Computed values

Compound & Case & Functional & Remark & E_B(C 1s) (adsorbate-free surface E_vac = 0, calibrated to one experimental line) [eV] \\
\hline
amorphous SiO2 with 4.1 OH groups/nm² & C atom (in C2H5Ga; bonded to 3 H and C) of the adsorbed product of the step O-H* + O-GaEt2* → (O)2GaEt* + C2H6 (earlier: GaEt3 binds at O-H and loses Et as C2H6), adsorbate coverage of 0.69 per nm² & PBEsol ΔSCF on r²SCAN+rVV10 geometries & its lab check passed, but had no case like this; one small patch, and a learned potential made the glass; the surface is metastable, as it has a lower form; the product may have lower forms & 290.48 \\